Calculated properties

r²SCAN ΔSCF predicts that an O atom (neighbours Ga at 1.84 Å (which has 4 O), Zn at 1.91 Å (4 O), In at 2.13 Å (5 O), In at 2.51 Å (6 O); 2.54 Å from the defect) at an O vacancy with one H 2.5 Å away (charge -1; as H on metal; the missing O was bonded to 2 In and 1 Ga; the metals nearest to the vacant site are In at 1.4 Å, Ga at 1.6 Å, In at 2.2 Å, In at 3.2 Å and In at 3.5 Å) in amorphous In-Ga-Zn oxide (In:Ga:Zn = 10:1:1) (remark: not checked against measurements; a learned potential made the glass; metals trap two of the electrons, and in HSE06 such forms are almost never as stable as charge +1; without the cell's charged background, about 0.2 eV higher per unit of positive charge) has an O 1s binding energy relative to the average for oxygen in the defect-free film of 0.21 eV.